Simulation summary

a free-standing (011) film of 8 cation layers cut from polar orthorhombic (Pca21) HfO2, polar axis c, with 1 × (Cl⁻ added on the positive face and H⁺ added on the negative face) per 37 Å² cell by r2SCAN on r2SCAN+rVV10 geometries (remark: not checked against measurements) → surface formation energy (mean of both faces, relative to the crystal and free HCl at 0 K) 1.16 J m-2, energy with respect to the bulk monoclinic (P21/c) phase and isolated HCl at 0 K 398.5 meV per cation, energy of the parent bulk crystal relative to the bulk monoclinic (P21/c) phase 61.7 meV per cation